Relaxed structures from a DFT study of an O vacancy holding one H in amorphous In-Al-Zn oxide (In:Al:Zn = 3:1:2)

They can include metastable forms and reference structures, such as a clean host or a free molecule. Learned potentials proposed many of the starting structures, and made any amorphous part.

A periodic cell (Al11HIn33O87Zn22, charge +1), relaxed in HSE06:
154
Lattice="12.4592 0 0 0 12.4592 0 0 0 12.4592" pbc="T T T"
In 2.67 0.282 0.009
In 5.882 10.615 0.019
Al 2.607 9.271 0.072
O 7.631 12.055 0.08
Zn 12.047 9.684 0.196
Zn 8.864 10.432 0.25
O 4.835 12.445 0.31
Al 0.25 5.059 0.414
O 10.992 5.423 0.372
Zn 10.233 7.261 0.511
O 0.222 3.341 0.708
In 4.695 3.683 0.703
O 2.088 10.886 0.677
Zn 11.992 12.259 0.665
Zn 8.792 0.904 0.946
O 5.978 2.08 1.067
Zn 1.991 2.843 1.335
O 8.356 4.073 1.379
O 1.195 6.094 1.395
O 11.384 8.382 1.451
O 10.556 0.722 1.716
In 3.244 6.663 1.733
O 2.793 8.695 1.719
O 8.81 6.927 1.831
Al 5.723 0.49 1.895
O 1.488 1.022 1.854
O 5.368 5.564 1.88
O 3.192 4.213 1.992
O 12.15 10.871 1.994
O 9.032 10.12 2.211
O 5.929 11.125 2.217
Zn 7.255 2.87 2.347
In 9.903 5.006 2.46
Zn 0.204 7.279 2.472
In 1.551 10.141 2.634
O 7.589 0.95 2.706
In 7.023 6.415 2.847
In 12.05 1.862 2.867
O 4.444 0.789 3.118
In 9.933 8.371 3.095
O 6.142 8.226 3.154
In 10.472 11.431 3.211
In 7.238 9.982 3.44
O 10.902 3.487 3.511
O 11.025 6.553 3.466
Zn 2.439 0.783 3.616
In 4.458 4.825 3.717
Zn 4.542 11.28 3.664
O 6.107 3.281 3.798
O 3.59 6.79 3.822
O 0.946 8.479 3.773
O 2.615 11.213 4.046
O 1.198 2.248 4.149
O 8.462 5.304 4.061
O 11.507 0.391 4.314
Al 7.902 0.673 4.436
O 1.343 5.246 4.444
O 10.764 9.756 4.533
O 8.534 11.472 4.522
O 8.461 8.372 4.706
Al 1.799 3.665 4.921
Zn 12.05 5.702 4.871
O 5.879 5.763 4.938
Zn 2.008 7.164 4.933
In 5.003 8.02 4.921
O 5.566 10.179 4.939
In 4.932 1.933 4.965
O 3.542 3.511 4.995
O 6.346 0.46 5.181
In 7.407 3.93 5.321
Zn 12.322 8.944 5.325
O 8.651 2.073 5.353
Zn 10.493 3.196 5.384
O 3.391 0.671 5.695
In 9.13 6.61 5.749
O 3.094 8.697 5.971
In 9.255 9.986 6.094
O 10.721 5.145 6.163
O 0.346 7.237 6.151
In 2.654 10.834 6.168
In 11.938 0.042 6.278
O 0.541 10.531 6.283
In 6.024 11.47 6.597
O 5.894 3.183 6.657
O 1.417 3.426 6.652
O 7.867 5.358 6.822
O 11.074 2.067 6.896
O 5.423 7.481 6.929
O 10.09 11.774 6.936
In 5.416 5.332 7.034
O 10 8.136 7.006
In 2.605 1.695 7.22
In 9.164 1.186 7.449
O 3.337 5.75 7.365
O 7.432 10.094 7.418
O 1.168 0.286 7.527
O 4.192 11.242 7.533
In 11.9 6.348 7.744
O 7.205 0.42 7.852
Al 2.241 4.496 7.884
In 3.449 7.886 7.878
Zn 12.298 3.08 8.017
Zn 0.227 10.003 8.093
Zn 6.576 8.422 8.153
Zn 6.454 2.358 8.376
O 3.169 3.126 8.534
O 0.677 4.917 8.63
O 8.518 2.856 8.698
In 8.303 5.046 8.822
O 2.098 9.617 8.833
O 6.158 4.88 8.967
O 10.331 5.846 9.04
O 12.137 8.221 9.007
O 7.895 7.387 9.125
In 9.9 8.135 9.117
O 4.861 8.828 9.173
In 7.756 11.338 9.206
O 12.009 11.207 9.428
O 0.531 2.252 9.575
O 2.316 7.126 9.614
In 4.049 10.794 9.597
In 0.963 0.223 9.677
O 9.459 0.228 9.713
O 9.342 10.058 9.653
Al 1.215 8.481 9.897
O 5.455 2.001 9.961
Al 10.467 11.289 10.211
Zn 9.449 2.113 10.325
Zn 3.662 2.695 10.334
H 0.707 5.046 10.274
O 6.035 11.433 10.346
O 2.893 12.368 10.325
Al 5.528 5.112 10.564
O 3.798 4.823 10.755
Zn 4.645 8.041 10.95
O 8.482 5.038 11.01
Zn 10.367 5.521 10.953
Al 2.597 6.06 10.969
O 0.97 5.313 11.213
O 5.891 6.684 11.22
In 7.739 7.456 11.237
O 9.813 7.551 11.178
In 11.864 2.43 11.361
In 6.309 1.01 11.489
O 1.086 8.956 11.573
O 0.476 0.621 11.731
O 4.095 9.758 11.654
O 8.215 2.151 11.845
O 6.174 4.076 11.807
O 10.645 10.935 11.953
O 3.211 7.204 12.128
O 3.208 2.373 12.208
Al 7.87 3.859 12.163
O 7.388 9.221 12.225
